formula & system & functional & m$_{e}$* [m₀] \\
\hline
ordered GaSe$_{0.625}$Te$_{0.375}$ & 2D slab & PBEsol+D3(BJ) & 0.16 \\
thallous fluoride-I & 2D slab, 4 layers thick & DFT-LDA & 0.32 \\